Calculated properties

* a free-standing (100) film of 6 cation layers cut from β (C2/m) Ga2O3, indexed on a 12.2 × 3.0 × 5.8 Å cell, 2×1 cell, bare, doped with 1 Sn for Ga and 1 N for O per 35 Å² cell, dopants in the outermost cation layer: one-shot HSE06 on r2SCAN+rVV10 orbitals and geometries (remark: the same calculation in r2SCAN+rVV10 missed its lab check) segregation energy from the film's middle (negative if favorable) 0.169 eV per Sn